Simulation summary

Task: estimate the LDA result for potassium acid fluoride (KHF2) in I4/mcm, tetragonal ((110)-plane biaxial strain: +2.4%, cell clamped out of plane).
Answer: E_strained − E_unstrained 2.565 meV/atom and average in-plane stress (tensile positive) 2.031 GPa